DFT results

CrO2H2 in C2/m | r²SCAN | crystal density: 3.16 g cm⁻³ | ΔE vs. competing phases: 233 meV per atom | cohesive energy Ec: 4.08 eV per atom
Fe2CeB6 in Immm | r²SCAN | total magnetic moment per atom: 0.37 μB/atom
YLaS2 in R-3m | GGA-PBE | G-modulus: 41.8 GPa | Young's modulus: 108 GPa
MnCuSbSe4 in P222 | r²SCAN | total magnetic moment per atom: 0.00 μB/atom
U3P3S in C2 | GGA-PBEsol | f-electron excitation energy to the unoccupied bands in the Hubbard-I approximation: 3.6 eV
Fe2SrF6 in Fddd | r²SCAN+U | calculated smallest valence-to-conduction band separation at the same k-point: 3.01 eV
GaKSe2 in I-42d | HSE | calculated smallest valence-to-conduction band separation at the same k-point: 2.73 eV
ZnNi2B2 in Cmmm | r²SCAN+rVV10 | calculated energy band gap: 0.00 eV